Calculations on Al(dmap)(CH3)2 adsorbed on Ni(111) (dmap: 1-dimethylamino-2-propoxide) with r2SCAN+rVV10//rev-vdW-DF2 (remark: the same calculation in rev-vdW-DF2 missed its lab check) yield an adsorption energy (negative if bound) of -1.50 eV and a formation energy (against Al(s), CH4(g), H2O(g), NH3(g) and H2(g)) of 3.28 eV.

With HSE06-D3//r2SCAN+rVV10, we obtain for adsorbed N$_{2}$O on amorphous SiO$_{2}$ at an OH coverage of 4.1 groups per nm² (0.69 intact molecules per nm²) (remark: the same calculation in r2SCAN+rVV10 missed its lab check; one small patch, and a learned potential made the glass; the surface is metastable, as it has a lower form) an adsorption energy (negative if bound) of -0.38 eV.

Calculations on atomic O on the bare (110) face of rutile SnO$_{2}$ (coverage of 0.78 nm⁻²) with RPBE-D3//r2SCAN+rVV10 (remark: not checked against measurements; depends on the slab's thickness) yield an adsorption energy (negative if bound) of -2.22 eV and an adsorption energy (against half a free O2 molecule) of 0.68 eV.

Calculations on Ru(0001) with adsorbed TaF$_{5}$ and no other surface species or termination layer (0.99 intact molecules per nm²) with rev-vdW-DF2 (remark: the same calculation in r2SCAN+rVV10 missed its lab check; counts from the monomer, though the vapour can be largely dimers) yield an adsorption energy (negative if bound) of -0.91 eV.

Calculations on Al(CH$_{3}$)$_{3}$ on the Al/Co-terminated (110) surface of CoAl with r2SCAN+rVV10//rev-vdW-DF2 (remark: the same calculation in rev-vdW-DF2 missed its lab check; some starts fell apart, so it may be short-lived; the slab's lower magnetic state isn't used) yield an adsorption energy (negative if bound) of -1.70 eV and a formation energy (against Al(s), CH4(g) and H2(g)) of 0.48 eV.

With RPBE-D3//r2SCAN+rVV10, we obtain for N2O adsorbed on bare MgO(100) (coverage 0.71 per nm², intact) an adsorption energy (negative if bound) of -0.24 eV.

Calculations on SiI3CH2CHCH2 adsorbed on Ni/Si-terminated NiSi(111) with RPBE//rev-vdW-DF2 (remark: the same calculation in rev-vdW-DF2 missed its lab check) yield an adsorption energy (negative if bound) of -0.43 eV and a formation energy (against CH4(g), SiH4(g), HI(g) and H2(g)) of 1.06 eV.

Calculations on benzotriazole adsorbed on hydroxylated monoclinic HfO2(-111), with 2.3 terminal OH and 2.3 bridging OH per nm² (0.76 intact molecules per nm²) with RPBE-D3//r2SCAN+rVV10 (remark: not checked against measurements) yield an adsorption energy (negative if bound) of -1.45 eV.

Calculations on TaCl5 adsorbed on Ge(100)-(2×1), with one H on each dimer atom (coverage 0.78 per nm², intact) with ωB97M-V//r2SCAN+rVV10 (remark: not checked against measurements) yield an adsorption energy (negative if bound) of -0.91 eV.

Calculations on bare m-ZrO$_{2}$($\bar{1}$11) with adsorbed BH$_{3}$ (0.75 intact molecules per nm²) with HSE06-D3//r2SCAN+rVV10 (remark: not checked against measurements; counts from the monomer, though the vapour can be largely dimers) yield an adsorption energy (negative if bound) of -2.54 eV.

With rev-vdW-DF2//r2SCAN+rVV10, we obtain for AlMe3 adsorbed on fluorinated β-Ga2O3(010), with 2.9 terminal F and 8.7 bridging F per nm² (coverage 0.73 per nm², intact) (remark: not checked against measurements; partly dissociated, with a bond stretched by over 18%; counts from the monomer, though the vapour can be largely dimers; the surface is metastable, as it has a lower form; at best metastable, as a reacted form is lower in r2SCAN+rVV10) an adsorption energy (negative if bound) of -1.87 eV.

Calculations on atomic H adsorbed on 4H-SiC(0001), with one OH on each top Si atom (coverage of 1.02 nm⁻²) with r2SCAN+rVV10 (remark: not checked against measurements; an idealized termination) yield an adsorption energy (negative if bound) of -0.06 eV and an adsorption energy (against half a free H2 molecule) of 2.27 eV.